Computed values

monoclinic BaIrO3 (C2/m), Sn substituting for Ir (site 2 of 4), 1 in 6 by hybrid DFT (HSE06) -> net spin magnetisation per cell 3 Bohr magnetons, maximum local spin moment 0.544 Bohr magnetons
Sc7NiI12 (R-3), neutral I vacancy (site 1 of 2), 40-atom cell by DFT (PBEsol) (remark: doubtful: the moment doesn't fit the electron count, so bands are partly filled on this k-mesh) -> net spin magnetisation per cell 1.243 Bohr magnetons, maximum local spin moment 0.304 Bohr magnetons
CsSrBi (P4/nmm), potassium substituting for strontium, substituted fraction x = 1/8 by SOGGA11 (remark: doubtful) -> net spin magnetisation per cell 0.487 Bohr magnetons, maximum local spin moment 0.032 Bohr magnetons
SrTiF5 (C2/c), neutral F interstitial, 28-atom cell by DFT (r2SCAN) -> net spin magnetisation per cell 3 Bohr magnetons, maximum local spin moment 0.707 Bohr magnetons
ordered GaSe$_{0.75}$S$_{0.25}$ (P-6m2), cadmium substituting for gallium (site 2 of 4), 3.12% Cd doping by PBEsol+D3(BJ) (remark: doubtful) -> net spin magnetisation per cell 0.072 Bohr magnetons, maximum local spin moment 0.007 Bohr magnetons
zincblende BeTe, silicon substituting for tellurium, substituted fraction x = 1/27 by r²SCAN+D3(BJ) (remark: doubtful) -> net spin magnetisation per cell 2 Bohr magnetons
Cu$_2$HgSiSe$_4$ (Pmn2$_1$), iron substituting for mercury, substituted fraction x = 1/4 by N12 -> net spin magnetisation per cell 4 Bohr magnetons, maximum local spin moment 3.061 Bohr magnetons
hexagonal CrSi$_2$, chlorine substituting for silicon, substituted fraction x = 1/18 by DFT (LDA) -> net spin magnetisation per cell 0.941 Bohr magnetons, maximum local spin moment 0.518 Bohr magnetons
CaV$_2$O$_6$ (C2/m), germanium substituting for oxygen (site 3 of 3), substituted fraction x = 1/18 by AM05 -> net spin magnetisation per cell 4 Bohr magnetons
chalcopyrite AgInTe$_2$, hafnium substituting for silver, substituted fraction x = 1/10 by WC (remark: doubtful: the moment doesn't fit the electron count, so bands are partly filled on this k-mesh) -> net spin magnetisation per cell 1.912 Bohr magnetons, maximum local spin moment 0.929 Bohr magnetons
NaAu3HfTe4 (P-43m), neutral Hf vacancy, 36-atom cell by SCAN+rVV10 (remark: doubtful: the moment doesn't fit the electron count, so bands are partly filled on this k-mesh) -> net spin magnetisation per cell 1.15 Bohr magnetons, maximum local spin moment 0.109 Bohr magnetons
Ba$_2$F$_2$BrI (P4mm), tellurium substituting for bromine, substituted fraction x = 1/4 by DFT (r2SCAN) -> net spin magnetisation per cell 1 Bohr magnetons
Co2PtCu5 (Cmmm), Ru substituting for Co (next to 2 Co and 10 Cu), 1 in 8 by DFT (r2SCAN) (remark: doubtful) -> net spin magnetisation per cell 15.58 Bohr magnetons
AlVO4 (C2/m), Ge substituting for V, 1 in 6 by TASK -> net spin magnetisation per cell 1 Bohr magnetons, maximum local spin moment 0.686 Bohr magnetons
ordered In$_{0.8}$Ga$_{0.2}$As (Cm), neutral indium vacancy (site 4 of 4), 30-atom simulation cell by DFT (r2SCAN) (remark: doubtful) -> net spin magnetisation per cell 1.026 Bohr magnetons
In2GaAl4P7 (Imm2), neutral In vacancy, 28-atom cell by DFT (r2SCAN) (remark: doubtful: the moment doesn't fit the electron count, so bands are partly filled on this k-mesh) -> net spin magnetisation per cell 1.221 Bohr magnetons, maximum local spin moment 0.442 Bohr magnetons